PBEsol ΔSCF on r2SCAN+rVV10 geometries gives a surface Cu atom (bonded to 9 Cu, and to Cl of the adsorbate; level with the adsorbate-free surface's top heavy atom; one of 3 alike) beside the adsorbed product of the step SiH2Cl2 → SiH2Cl* + Cl* on bare Cu(111) (coverage 1.14 per nm²) (remark: its lab check passed, but had no case like this; the product may have lower forms) a BE(Cu 2p3/2) relative to the Fermi edge with single-line experimental calibration of 932.59 eV and a binding energy offset of the copper 2p3/2 photoemission peak from the substrate's own peak of -0.22 eV.